First-principles data

vdW-DF predicts that TiPdSi [P-6m2] has an average DOS within approximately ±0.4 eV of the Fermi level of 0.668 states/eV per atom.

AM05 gives CsRbNaAlH<sub>6</sub> [F-43m] (+0.5% biaxial strain in the (001) plane) a V/N of 15.1 Å^3/atom.

SevenNet-l3i5 (machine-learned potential) gives CsRbOsO<sub>2</sub>F<sub>4</sub> [Cm] an E<sub>f</sub> of -2.06 eV per atom.

hybrid DFT (HSE06) predicts that HfRuRhIn [F-43m] (remark: without LO-TO splitting) has a highest phonon wavenumber at q = 0 (without LO–TO splitting) of 207 cm⁻¹.

PET-MAD-S 1.6 (machine-learned potential) predicts that Na<sub>3</sub>AuI<sub>2</sub> [I4/mmm] has an E<sub>f</sub> of -1.09 eV per atom.

hybrid DFT (HSE06) gives MoFe<sub>3</sub>Si<sub>2</sub> [P4/mmm] an average DOS within approximately ±0.2 eV of the Fermi level of 0.267 states/eV per atom.

DFT (r2SCAN) predicts that InB<sub>3</sub>Sb<sub>2</sub>As<sub>2</sub> [Amm2] (-1.5% biaxial strain in the (001) plane) has an average DOS within approximately ±0.2 eV of the Fermi level of 0.173 states/eV per atom, a ΔE vs. the undeformed cell of 3.983 meV atom⁻¹ and an average in-plane stress (σ<sub>xx</sub> + σ<sub>yy</sub>)/2 (tensile > 0) of -2.351 GPa.

DFT-PBEsol predicts that Ag<sub>2</sub>ScAlO<sub>4</sub> [P-6m2] (2 + 2 superlattice) has an electron effective mass m* of 0.51 m₀.